* In1 N2 Sc1 (P3m1), (0001) plane strained biaxially by -2%: PBEsol on HSE06 bands + spin-orbit coupling (remark: doubtful) hole mobility perpendicular to the strained plane at 300 K 0.549 cm2/V·s